Computed values

Compound	Case	Theory	Remark	ΔBE(C 1s) vs. C bonded to 3 H and In in InMe3(g) [eV]	Initial-state part of the C 1s shift (relative to C bonded to 3 H and In in gaseous InMe3) [eV]	Final-state (screening) part of the C 1s shift (relative to C bonded to 3 H and In in gaseous InMe3) [eV]
amorphous SiO2 with 4.1 OH per nm²	C atom (bonded to 3 H and In; C-In 2.16 Å) of intact adsorbed InMe3, coverage 0.69 per nm²	r2SCAN ΔSCF on r2SCAN+rVV10 geometries	not checked against measurements; one small patch, and a learned potential made the glass; the surface is metastable, as it has a lower form	-0.70	-0.08	-0.62